{"formula": "CdI2", "case": "Ag-on-Cd substitution (Ag_Cd) in a sheet, 1 in 16", "xc": "HSE06", "ionization potential [eV]": 6.6}
{"formula": "ZrAg4", "sg": "I4/m", "case": "(110) surface, 9.2 Å film", "xc": "HSE06", "calculated band gap [eV]": 0.0}
{"formula": "M'-YTaO4", "sg": "P2/c", "case": "Sc substituting for Ta, 1 in 4", "xc": "r2SCAN", "net spin moment of the cell [μB]": 2, "largest spin moment on one atom [μB]": 0.723}
{"formula": "Y2Cr2CSi2 (100)", "sg": "C2/m", "case": "12.8 Å film", "xc": "r2SCAN", "remark": "doubtful", "density of states within about 0.2 eV of the Fermi level [states/eV per atom]": 0.388, "spin polarisation near the Fermi level [%]": 23.84, "largest spin moment on one atom [μB]": 3.094}